Simulation summary

## trigonal HfNbTe4 [#164]
TASK results
average DOS within approximately ±0.4 eV of the Fermi level: 0.381 states/eV per atom

## Ce2O3 [P-3m1], -4.5% biaxial strain in the (11-20) plane
r2SCAN results
net magnetization: 0.40 μB/atom

## monoclinic CaGeCl4 [#12]
HSE06 results
theoretical energy band gap: 3.85 eV

## tetragonal Ca2NiAu3Ga4 [#115], (100) in-plane biaxial strain of +3.6%, no out-of-plane cell relaxation
HSE06 results
remark: doubtful
energy relative to the unstrained structure: 26.17 meV/atom